Computed values

crystal	space group	case	theory	remark	result
triclinic Li₂Mg₂Ag₅	P-1, no. 2	(12-1)-oriented surface	r2SCAN meta-GGA	-	electron work function 3.64 eV
cubic Y₁₂Ni₆Sn	Im-3, no. 204	(110)-oriented surface	r2SCAN meta-GGA	on (110), C next to Y, H to Ni and Y	Ea(CH₄(g) dissociative adsorption, r2SCAN) 0.59 eV; CH₄ dissociation barrier relative to the adsorbed molecule at the r2SCAN level 0.79 eV; energy of the CH₄ dissociation transition state with the r2SCAN functional 0.59 eV; energy of dissociatively adsorbed CH₄ with adjacent fragments, using the r²SCAN functional -1.25 eV